{"formula": "tetragonal HgBeS2", "sg": "I-42d", "case": "wavelength: 2090", "xc": "at 2090 nm, r²SCAN carried to HSE06's gap by Miller's rule", "maximum phase-matched d_eff at 2090 nm [pm/V]": 19.53, "NLO FOM d²/n³ (phase-matched, 2090 nm) [pm²/V²]": 24.96, "orientationally averaged second-order non-linear coefficient d for a 2090 nm pump [pm/V]": 16.67, "largest second-harmonic d coefficient for all-parallel polarisations at a fundamental wavelength of 2090 nm [pm/V]": 22.77}